Q: What does HISS give for missing O atom with F added, near the boundary of amorphous Al2O3 on amorphous InGaZnO4 (at a depth of 0.6 Å in amorphous Al2O3 from interface 1) (remark: one site in one model; a lower structure may be missing; not checked against measurements)?
A: The energy change on passivation, atoms exchanged with F2 molecules, Fermi level at midgap of amorphous InGaZnO4 (negative if exothermic) is -2.69 eV and the ΔE_pass for HF → passivated defect + 1/2 H2, E_F at midgap of a-InGaZnO4 (negative = exothermic) is 0.35 eV.

Task: estimate the HSE06 result for missing O atom with F added, near the boundary of amorphous HfO2 on amorphous InGa3Zn2O8 (at a depth of 1.0 Å in amorphous HfO2 from interface 1) (remark: one site in one model; includes a wider rearrangement of the stack; a lower structure may be missing; not checked against measurements).
Answer: energy change on passivation, atoms exchanged with F2 molecules, Fermi level at midgap of amorphous InGa3Zn2O8 (negative if exothermic) -2.42 eV and ΔE_pass for HF → passivated defect + 1/2 H2, E_F at midgap of a-InGa3Zn2O8 (negative = exothermic) 0.49 eV

Q: What does HISS give for a C dangling bond (backed by three Si) with added F near the interface of SiO2 on the polar faces of 4H-SiC (1.0 Å into the 4H-SiC from interface 2, the C face, (000-1), of 4H-SiC against SiO2) (remark: one site in one model; the site was built around H, so may be tight; a lower structure may be missing; not checked against measurements)?
A: The ΔE_rxn of passivation by atom exchange with molecular F2 (< 0 if exothermic, mid-gap Fermi level in 4H-SiC) is -3.10 eV and the passivation reaction energy (negative if exothermic) from HF, releasing 1/2 H2 (Fermi level at mid-gap of 4H-SiC) is -0.06 eV.

Task: estimate the HSE06 result for a Si dangling bond with two Si back bonds and one O back bond near the Si(001)/Al2O3 interface after F addition (top interface Al2O3/Si(001), no. 1, 0.6 Å on the Si side) (remark: one site in one model; the site was built around H, so may be tight; a lower structure may be missing; not checked against measurements).
Answer: E(products) − E(reactants) for passivation by atom exchange with molecular F2, with ε_F at silicon midgap -4.97 eV and HF passivation energy E_pass with 1/2 H2 evolved (E_F = E_v + E_g/2 of Si, exothermic if negative) -2.06 eV

Q: What does HISS give for an O vacancy decorated with 2 F atoms close to the a-Al2O3/bixbyite-In2O3(001) interface (at a depth of 1.2 Å in amorphous Al2O3 from interface 1) (remark: one site in one model; a lower structure may be missing; not checked against measurements)?
A: The energy change on passivation, with atoms drawn from or returned to molecular F2 and the Fermi energy at the bandgap center of bixbyite-phase In2O3 (negative if energy is released) is -4.74 eV and the passivation reaction energy (negative if exothermic) from 2 HF, releasing H2 (Fermi level at mid-gap of bixbyite In2O3) is 1.34 eV.

Task: estimate the HSE06 result for substitutional Al on the Ga site plus added F near the a-SiO2/a-InGaZnO4 heterointerface (interface model 2) (at a depth of 6.4 Å in amorphous InGaZnO4 from interface 1) (remark: one site in one model; includes a wider rearrangement of the stack; its depth differs with its charge; not checked against measurements).
Answer: energy change on passivation, atoms exchanged with F2 molecules, Fermi level at midgap of amorphous InGaZnO4 (negative if exothermic) -1.46 eV and ΔE_pass for HF → passivated defect + 1/2 H2, E_F at midgap of a-InGaZnO4 (negative = exothermic) 1.44 eV

Task: estimate the r²SCAN result for V_O–2F complex near the interface of a-HfO2 on a-InGaZnO4 (at a depth of 0.8 Å in amorphous InGaZnO4 from interface 1) (remark: one site in one model; a nearby site is lower; a lower state of another sort isn't counted; includes a wider rearrangement of the stack; a lower structure may be missing; not checked against measurements).
Answer: energy change on passivation, atoms exchanged with F2 molecules, Fermi level at midgap of amorphous InGaZnO4 (negative if exothermic) -5.35 eV and ΔE_rxn for passivation from 2 HF releasing H2 (exothermic negative), at mid-gap E_F of amorphous InGaZnO4 0.29 eV

Q: What does HISS give for a Si dangling bond (backed by two Si and one O) with added F near the interface of HfO2/SiO2 on Si(001) (0.5 Å into the Si from interface 4, the lower (001) face of Si against SiO2) (remark: one site in one model; the site was built around H, so may be tight; a lower structure may be missing; not checked against measurements)?
A: The E(products) − E(reactants) for passivation by atom exchange with molecular F2, with ε_F at silicon midgap is -5.70 eV and the HF passivation energy E_pass with 1/2 H2 evolved (E_F = E_v + E_g/2 of Si, exothermic if negative) is -2.66 eV.

Q: What does HISS give for missing O atom with F added, near the boundary of amorphous Al2O3 on amorphous InGaZn4O7 (at a depth of 0.7 Å in amorphous Al2O3 from interface 1) (remark: one site in one model; includes a wider rearrangement of the stack; a lower structure may be missing; not checked against measurements)?
A: The energy change on passivation, atoms exchanged with F2 molecules, Fermi level at midgap of amorphous InGaZn4O7 (negative if exothermic) is -3.48 eV and the ΔE_pass for HF → passivated defect + 1/2 H2, E_F at midgap of a-InGaZn4O7 (negative = exothermic) is -0.44 eV.

Q: What does HSE06 give for missing O atom with F added, near the boundary of amorphous HfO2 on amorphous InGaZn4O7 (at a depth of 2.7 Å in amorphous InGaZn4O7 from interface 1) (remark: one site in one model; includes a wider rearrangement of the stack; a lower structure may be missing; not checked against measurements)?
A: The energy change on passivation, atoms exchanged with F2 molecules, Fermi level at midgap of amorphous InGaZn4O7 (negative if exothermic) is -2.47 eV and the ΔE_pass for HF → passivated defect + 1/2 H2, E_F at midgap of a-InGaZn4O7 (negative = exothermic) is 0.43 eV.

Q: What does HISS give for missing O atom with F added, near the boundary of amorphous HfO2 on amorphous In3GaZn2O8 (at a depth of 1.2 Å in amorphous In3GaZn2O8 from interface 1) (remark: one site in one model; the defect moves or rebonds away from this site; a lower structure may be missing; not checked against measurements)?
A: The energy change on passivation, atoms exchanged with F2 molecules, Fermi level at midgap of amorphous In3GaZn2O8 (negative if exothermic) is -3.20 eV and the ΔE_pass for HF → passivated defect + 1/2 H2, E_F at midgap of a-In3GaZn2O8 (negative = exothermic) is -0.16 eV.

Q: What does r²SCAN give for an O vacancy with added 2 F near the interface of orthorhombic Hf0.5Zr0.5O2(100) on amorphous SiO2 (orthorhombic Hf0.5Zr0.5O2 side, distance to interface 1 = 0.3 Å) (remark: one site in one model; not checked against measurements)?
A: The passivation reaction energy (negative if exothermic) exchanging atoms with F2 molecules (Fermi level at mid-gap of orthorhombic Hf0.5Zr0.5O2) is -7.66 eV and the passivation reaction energy (negative if exothermic) from 2 HF, releasing H2 (Fermi level at mid-gap of orthorhombic Hf0.5Zr0.5O2) is -2.02 eV.

Q: What does r²SCAN give for a Si dangling bond (backed by three O) with added F near the interface of SiO2 on Si(001) (model 4) (at a depth of 3.8 Å in amorphous SiO2 from interface 1) (remark: one site in one model; the site was built around H, so may be tight; a lower structure may be missing; not checked against measurements)?
A: The E(products) − E(reactants) for passivation by atom exchange with molecular F2, with ε_F at silicon midgap is -5.74 eV and the HF passivation energy E_pass with 1/2 H2 evolved (E_F = E_v + E_g/2 of Si, exothermic if negative) is -2.92 eV.

Q: What does HSE06 give for missing O atom with F added, near the boundary of amorphous HfO2 on amorphous In2O3 (at a depth of 0.6 Å in amorphous In2O3 from interface 1) (remark: one site in one model; a lower structure may be missing; not checked against measurements)?
A: The energy change on passivation, atoms exchanged with F2 molecules, Fermi level at midgap of amorphous In2O3 (negative if exothermic) is -2.79 eV and the ΔE_pass for HF → passivated defect + 1/2 H2, E_F at midgap of a-In2O3 (negative = exothermic) is 0.11 eV.

Q: What does HISS give for a complex of added F and an N dangling bond (two Si nearest neighbors) in the vicinity of the Si4O5N2/Si(001) interface (at a depth of 3.7 Å in amorphous Si4O5N2 from interface 2) (remark: one site in one model; the site was built around H, so may be tight; a lower structure may be missing; not checked against measurements)?
A: The E(products) − E(reactants) for passivation by atom exchange with molecular F2, with ε_F at silicon midgap is -1.64 eV and the HF passivation energy E_pass with 1/2 H2 evolved (E_F = E_v + E_g/2 of Si, exothermic if negative) is 1.40 eV.

Q: What does r²SCAN give for a Ge dangling bond (backed by two O and one Ge) with added F near the interface of GeO2 on Ge(001) (model 2) (1.2 Å into the amorphous GeO2 from interface 1) (remark: one site in one model; the site was built around H, so may be tight; a lower structure may be missing; not checked against measurements)?
A: The E(products) − E(reactants) for passivation by atom exchange with molecular F2, with ε_F at germanium midgap is -4.09 eV and the HF passivation energy E_pass with 1/2 H2 evolved (E_F = E_v + E_g/2 of Ge, exothermic if negative) is -1.27 eV.

Q: What does HSE06 give for a Si dangling bond (backed by two Ge and one O) with added F near the interface of HfO2/SiO2 on Si0.75Ge0.25(001) strained to Si (depth 0.4 Å in Si0.75Ge0.25, interface 4 = lower (001) Si0.75Ge0.25 face meeting SiO2) (remark: one site in one model; the site was built around H, so may be tight; a lower structure may be missing; not checked against measurements)?
A: The E_pass (vs. F2 molecules, E_F at Si0.75Ge0.25 midgap, exothermic if negative) is -5.45 eV and the passivation reaction energy (negative if exothermic) from HF, releasing 1/2 H2 (Fermi level at mid-gap of Si0.75Ge0.25) is -2.55 eV.

Q: What does r²SCAN give for an O vacancy with added F near the interface of Al2O3 on GaN(0001) (Al2O3/GaN interface #1 (Ga-polar, (0001)), 0.8 Å on the amorphous Al2O3 side) (remark: one site in one model; a lower structure may be missing; not checked against measurements)?
A: The E_pass (vs. F2 molecules, E_F at GaN midgap, exothermic if negative) is -5.46 eV and the passivation reaction energy (negative if exothermic) from HF, releasing 1/2 H2 (Fermi level at mid-gap of GaN) is -2.64 eV.

Task: estimate the HISS result for missing O atom with F added, near the boundary of amorphous Al2O3 on amorphous In3GaZn2O8 (at a depth of 0.4 Å in amorphous In3GaZn2O8 from interface 1) (remark: one site in one model; a lower structure may be missing; not checked against measurements).
Answer: energy change on passivation, atoms exchanged with F2 molecules, Fermi level at midgap of amorphous In3GaZn2O8 (negative if exothermic) -2.86 eV and ΔE_pass for HF → passivated defect + 1/2 H2, E_F at midgap of a-In3GaZn2O8 (negative = exothermic) 0.18 eV

Q: What does HISS give for an O vacancy with added 2 F near the interface of Al2O3 on Al0.25Ga0.75N(0001) (Al2O3/Al0.25Ga0.75N interface #2 (N-polar, (000-1)), 1.1 Å on the amorphous Al2O3 side) (remark: one site in one model; the defect moves or rebonds away from this site; not checked against measurements)?
A: The E_pass (vs. F2 molecules, E_F at Al0.25Ga0.75N midgap, exothermic if negative) is -9.51 eV and the passivation reaction energy (negative if exothermic) from 2 HF, releasing H2 (Fermi level at mid-gap of Al0.25Ga0.75N) is -3.43 eV.

Task: estimate the HISS result for an In dangling bond (backed by two As and one O) with added F near the interface of HfO2 on In-terminated InAs(001) (0.2 Å into the InAs from interface 1, the upper cation-terminated (001) face of InAs against HfO2) (remark: one site in one model; the site was built around H, so may be tight; a lower structure may be missing; the passivant also bonds to other atoms; not checked against measurements).
Answer: E_pass (vs. F2 molecules, E_F at InAs midgap, exothermic if negative) -3.52 eV and passivation reaction energy (negative if exothermic) from HF, releasing 1/2 H2 (Fermi level at mid-gap of InAs) -0.48 eV

Q: What does HSE06 give for an O vacancy near the HfO2-on-Si(001) interface after F addition to the defect (0.3 Å into the amorphous HfO2 from interface 1, the upper (001) face of Si against HfO2) (remark: one site in one model; the defect moves or rebonds away from this site; a nearby site is lower; not checked against measurements)?
A: The E(products) − E(reactants) for passivation by atom exchange with molecular F2, with ε_F at silicon midgap is -4.31 eV and the HF passivation energy E_pass with 1/2 H2 evolved (E_F = E_v + E_g/2 of Si, exothermic if negative) is -1.41 eV.

Q: What does HSE06 give for a threefold-coordinated Si atom (neighbors Ge, O and Si) with F added near the interface of HfO2/SiO2 on Si0.5Ge0.5(001) biaxially strained to match Si (depth 0.4 Å in Si0.5Ge0.5, interface 4 = lower (001) Si0.5Ge0.5 face meeting SiO2) (remark: one site in one model; the site was built around H, so may be tight; a lower structure may be missing; not checked against measurements)?
A: The E_pass (vs. F2 molecules, E_F at Si0.5Ge0.5 midgap, exothermic if negative) is -5.45 eV and the passivation reaction energy (negative if exothermic) from HF, releasing 1/2 H2 (Fermi level at mid-gap of Si0.5Ge0.5) is -2.55 eV.